Calculated properties

- hexagonal gallium nitride, As-for-N substitution, neutral: r²SCAN on-site force constant of As (softest direction) 21.8 eV/Å², on-site force constant of As (intermediate direction) 21.8 eV/Å², on-site force constant of As (stiffest direction) 22.4 eV/Å²
- gaseous MoMeF3⁻, quartet, anion of: trifluoro(methyl)molybdenum: ωB97X-D3(BJ) zero-point energy 1.075 eV, lowest harmonic wavenumber 32 cm-1, highest harmonic wavenumber 3093 cm-1